DFT results

r2SCAN+U predicts that Y7Cu16TaO32 (C2, No. 5) (remark: the magnetic order is undecided) has a J_s of 0.19 T and an energy gain of the FM state over the most stable alternative spin configuration of 0.0 meV per magnetic atom.
r2SCAN+U predicts that CoSbO4 (P-421m, No. 113) has a J_s of 0.00 T and an energy gain of the FM state over the most stable alternative spin configuration of -52 meV per magnetic atom.
r²SCAN gives LaNi2Pt3 (P6/mmm, No. 191) (remark: the magnetic order is undecided) a J_s of 0.00 T and an energy gain of the FM state over the most stable alternative spin configuration of -2 meV per magnetic atom.
r²SCAN gives EuSbO4 (P21/c, No. 14) (remark: the magnetic order is undecided) a J_s of 0.90 T and an energy gain of the FM state over the most stable alternative spin configuration of 0.0 meV per magnetic atom.
r2SCAN+U predicts that Gd7Cu16TaO32 (P1, No. 1) (remark: the magnetic order is undecided) has a J_s of 0.17 T and an energy gain of the FM state over the most stable alternative spin configuration of -2 meV per magnetic atom.
OFR2 gives Zr6RhGa (F4132, No. 210) a J_s of 0.00 T and a magnitude of the spin polarisation of the Fermi-level density of states of 0.00 %.
r²SCAN gives MnPt4 (C2/m) a J_s of 0.38 T, a magnitude of the spin polarisation of the Fermi-level density of states of 9 % and an energy gain of the FM state over the most stable alternative spin configuration of -34 meV per magnetic atom.
r²SCAN gives Co2IrPd6Pt (P4/mmm, No. 123) a J_s of 0.63 T, a magnitude of the spin polarisation of the Fermi-level density of states of 59 % and an energy gain of the FM state over the most stable alternative spin configuration of 19 meV per magnetic atom.
r2SCAN+U gives Ca8Ni15SiO24(O2)8 (Pm, No. 6) (remark: the magnetic order is undecided) a J_s of 0.03 T and an energy gain of the FM state over the most stable alternative spin configuration of -3 meV per magnetic atom.
r2SCAN+U gives α-Sr2CrO4 (I4/mmm, No. 139) a J_s of 0.00 T and an energy gain of the FM state over the most stable alternative spin configuration of -58 meV per magnetic atom.
r2SCAN+U predicts that rhodium vanadate (I41md, No. 109) has a J_s of 0.00 T.
r²SCAN gives Ba2Fe2OSe2F2 (I4/mmm, No. 139) a J_s of 0.00 T and an energy gain of the FM state over the most stable alternative spin configuration of -51 meV per magnetic atom.
r²SCAN gives pyrite-type NiSe2 (Pa-3) a J_s of 0.00 T.
r2SCAN+U predicts that Gd3CuO6 (P-1, No. 2) has a J_s of 0.00 T and an energy gain of the FM state over the most stable alternative spin configuration of -3 meV per magnetic atom.
r²SCAN predicts that VO2(B) (C2/m) has a J_s of 0.34 T and an energy gain of the FM state over the most stable alternative spin configuration of 10 meV per magnetic atom.
When Fe23B6 (Fm-3m) is measured, the saturation magnetisation is 1.696 T. r²SCAN gives Fe23B6 (Cmmm, No. 65) a J_s of 2.23 T, a magnitude of the spin polarisation of the Fermi-level density of states of 25 % and an energy gain of the FM state over the most stable alternative spin configuration of 55 meV per magnetic atom.
r²SCAN predicts that Ba2CaIrO6 (Fm-3m) has a J_s of 0.00 T.
r2SCAN+U predicts that GdCuO3 (R-3c, No. 167) has a J_s of 0.00 T and an energy gain of the FM state over the most stable alternative spin configuration of -114 meV per magnetic atom.
r2SCAN-L gives Mg4Ta6Mo6Ge2C9 (C2/m, No. 12) a J_s of 0.00 T and a magnitude of the spin polarisation of the Fermi-level density of states of 0.00 %.